First-principles data

According to HSE06, FrLuS₂ [R3̄m] has a theoretical band gap of 2.99 eV. At the HSE12 level, the (112̄0) face of ordered Cd₀.₇₅Hg₀.₂₅S₀.₅Se₀.₅ [R3m] (thickness t = 10.5 Å) shows a theoretical band gap of 2.21 eV. According to HSE06, TaCo₆Si₆ [P6/mmm] has a theoretical band gap of 0.00 eV. At the HSE06 level, Na₂CuN [P4/mmm] (remark: doubtful) shows a theoretical band gap of 0.32 eV. According to HSE12s, Mg₆Zn₂S₃O₂SeTe₂ [Pmm2] has a theoretical band gap of 0.63 eV. At the HISS level, the (110) face of SnPtGe [F4̄3m] (thickness t = 8.8 Å) shows a theoretical band gap of 0.00 eV. At the HSE06 level, the (001) face of Ir₂Rh [Immm] (thickness t = 4.0 Å) shows a theoretical band gap of 0.00 eV. At the HSE06 level, the (110) face of CaLaIrCu [Amm2] (thickness t = 8.6 Å) shows a theoretical band gap of 0.00 eV. According to HSE06, Ta₈W [I4/mmm] has a theoretical band gap of 0.00 eV. According to HSE06, the (112̄0) face of PtNi₂Si₃ [R3m] (thickness t = 5.6 Å) has a theoretical band gap of 0.00 eV. According to DD-RSH-CAM+SOC, CsRbBr2F2 [Cmcm] has a theoretical band gap of 5.96 eV. At the HSE06 level, PuGa₂ [Fd3̄m] shows a theoretical band gap of 0.00 eV. According to HISS, a film, in (110) orientation, of Zr₃Te (roughly 10 Å in thickness, outermost Te sites occupied by Se) has a theoretical band gap of 0.00 eV. At the HISS+SOC level, Li₃Ba₂NbN₄ [C2/c] shows a theoretical band gap of 3.87 eV. At the PBEsol level, a film, in (100) orientation, of In₂Te (slab thickness of about 9 Å) shows a theoretical band gap of 0.00 eV. At the PBEsol level, the (101) face of Ti₃Mo₂Co [P4/mmm] (thickness t = 11.6 Å) shows a theoretical band gap of 0.00 eV. At the HSE06 level, the (0001) face of CrRh₂ [P6₃/mmc] (thickness t = 12.7 Å) shows a theoretical band gap of 0.00 eV. According to r2SCAN+D3(BJ)-ATM+SOC, Ba₂AuCuAs₂ [P6̄m2] has a theoretical band gap of 0.00 eV. According to HSE12, the (100) face of LaPdAuGe₂ [P4/nmm] (thickness t = 6.6 Å) has a theoretical band gap of 0.00 eV. At the HSE06 level, CuAu-ordered Ga2AsSb [P-4m2] shows a theoretical band gap of 0.66 eV. Experiment gives GaAs0.5Sb0.5 (alloy, F-43m) a band gap of 0.81 eV. At the HSE06 level, europium hydride chloride [P4/nmm] shows a theoretical band gap of 2.40 eV. According to LDA, the (001) face of MnAl₂Ge [Cmcm] (thickness t = 15.7 Å) has a theoretical band gap of 0.00 eV. At the HSE06 level, the (11-20) surface of CdHg3S2Te2 [R3m] (6.6 Å film) shows a theoretical band gap of 1.66 eV. According to PBEsol, the (110) face of Ag₂GeTe₃ [Cmc2₁] (thickness t = 13.2 Å) has a theoretical band gap of 0.47 eV. In experiments on bulk Ag2GeTe3 (phase not stated), the band gap is 0.25 eV (thermal gap, transport).